| Crystal | Symmetry | Case | Functional | Remark | Result |
|---|---|---|---|---|---|
| In2TeSe | Cm | As substituting for Se, 1 in 9 | r2SCAN0 | - | theoretical width of the largest electronic gap close to E_F 1.140 eV; theoretical energy of the lowest unoccupied state relative to the highest occupied state 0.113 eV; highest spin magnetic moment among all atomic sites 0.328 μB |
| Ge4SSe2Te | - | two-dimensional (2D) nanosheet | WC | - | ionization potential 4.32 eV |
| orthorhombic SrHN | Cmcm, no. 63 | - | HSE12 | - | theoretical width of the largest electronic gap close to E_F 2.744 eV; theoretical energy of the lowest unoccupied state relative to the highest occupied state 2.744 eV |
| cubic V2WFe | Fm-3m, no. 225 | neutral missing Fe atom, 32 atoms per supercell | r2SCAN | - | avg. 1NN radial relaxation around the defect (+ outward, − inward) -0.018 Å; maximum host-atom displacement Δr_max 0.018 Å |
| trigonal IrSF | P3m1, no. 156 | two-dimensional (2D) nanosheet, 4 monolayers | r2SCAN+D3(BJ) | - | ⟨d_NN⟩ 2.247 Å; geometric thickness (center to center of the outermost atoms) 16.50 Å; average spacing between adjacent layers 4.732 Å |
| (1 0 0)-oriented orthorhombic Ga2AlN2P surface | Imm2, no. 44 | thickness t = 8.5 Å | HISS | - | theoretical energy band gap 3.13 eV |
| MgSc2Pt2 | P4/mbm | neutral Sc vacancy, 30-atom cell, from the pure elements | r2SCAN | - | formation energy E_f 3.35 eV |
| Fe4Pd4Ni | I4/mmm | (001) surface, 3.6 Å film | PBEsol+DMFT | - | largest lasting magnetic moment of any d shell in the paramagnetic regime 2.881 μB; maximum equal-time d-shell moment 2.982 μB |
| (11-20)-oriented rhombohedral Hf2CSb surface | R-3m, no. 166 | thickness t = 6.8 Å | rev-vdW-DF2 | - | DOS near E_F (about ±0.2 eV) 0.489 states/eV per atom |
| WCo3Al2 | P4/mmm | (101) surface, 7.9 Å film | r2SCAN | doubtful: the cells may be in different spin or electronic states, so their differences needn't come from the stated change | surface energy per unit area 3.07 J m⁻² |
| orthorhombic Rb2AgBr3Cl | Amm2, no. 38 | neutral missing Rb atom, 28 atoms per supercell | r2SCAN | - | avg. 1NN radial relaxation around the defect (+ outward, − inward) 0.075 Å; maximum host-atom displacement Δr_max 0.153 Å |
| (1 0 0)-oriented monoclinic Ti3Sn2N5 surface | C2/m, no. 12 | thickness t = 20.0 Å | LDA | - | DOS near E_F (about ±0.2 eV) 0.253 states/eV per atom |
| B20 NiSi | P213 | - | HSE12s | - | DOS near E_F (about ±0.4 eV) 0.241 states/eV per atom |
| hexagonal LaCuO2 | P63/mmc, no. 194 | Co-on-Cu substitution, substituted fraction x = 1/8 | r2SCAN | - | theoretical width of the largest electronic gap close to E_F 1.421 eV; theoretical energy of the lowest unoccupied state relative to the highest occupied state 1.421 eV |
| D022 TiAl3 | I4/mmm | Mg substituting for Ti, 11.1% Mg | r2SCAN | - | DOS near E_F (about ±0.4 eV) 0.405 states/eV per atom |
| (1 1 0)-oriented tetragonal Ta2W3 surface | P4/mmm, no. 123 | thickness t = 9.0 Å | EAM (force field) | - | surface energy per unit area 2.27 J m⁻² |
| rhombohedral Ti3CrC4 | R-3m, no. 166 | Sc-on-Ti substitution (site 2 of 2), substituted fraction x = 1/12 | PET-OMat-S (machine-learned potential) | - | energy of substitution 1.16 eV |
| ScTi2PtN | I4/mcm | - | PBEsol+DMFT | - | largest lasting magnetic moment of any d shell in the paramagnetic regime 0.102 μB; maximum equal-time d-shell moment 1.567 μB; mass enhancement m*/m 1.163 |
| Cu3Au-type ScIr3 | - | Hf-on-Sc substitution, substituted fraction x = 1/8 | r2SCAN | doubtful | energy of substitution -0.64 eV |
| rhombohedral ScPO3 | R3m, no. 160 | - | HSE06 | - | theoretical energy band gap 5.03 eV |
| (10-10)-oriented rhombohedral Ru5Rh surface | R32, no. 155 | thickness t = 6.7 Å | r2SCAN | - | ⟨d_NN⟩ 2.550 Å; vertical distance between the film's topmost and bottommost nuclei 5.330 Å; shortest interatomic distance 2.514 Å |
| monoclinic Ba6S5Te | C2/m, no. 12 | Sb-on-Te substitution, substituted fraction x = 1/4 | SOGGA11-X | doubtful: differences from other cells or methods may come from unequal k-meshes, smearings or other settings | highest spin magnetic moment among all atomic sites 0.494 μB |
| tetragonal ordered NiGa0.8Al0.2 | P4/mmm, no. 123 | - | LDA | doubtful: it includes the strain energy of another functional's geometry | E_form -0.46 eV per atom |
| (1 1 0)-oriented orthorhombic Cu2SnSSe2 surface | Cmc21, no. 36 | thickness t = 17.6 Å | HISS | - | theoretical direct band gap 1.200 eV |